With r²SCAN, we obtain for an O vacancy near the interface of Al2O3 on Al0.25Ga0.75N(0001) (3.9 Å into the amorphous Al2O3 from interface 2, the N face, (000-1), of Al0.25Ga0.75N against Al2O3, at a site bonded to 4 Al) (remark: one site in one model; one charge is only metastable; the glass itself may hold the carrier; a lower structure may be missing; the same calculation in HSE06 missed its lab check) an ε(+2/+1) − E_VBM, Al0.25Ga0.75N of 3.82 eV and an ε(+2/0) − E_VBM, Al0.25Ga0.75N of 3.29 eV.